We ran hybrid DFT (HSE06) on ruthenium incorporated on the dysprosium sublattice in cubic Dy2O3 (substitutional site 8a, coordination number 6 with O ligands, mean bond length at the site 2.28 Å) (remark: a charge may not be stable) and found that its lowest thermodynamically stable charge state is -3 e.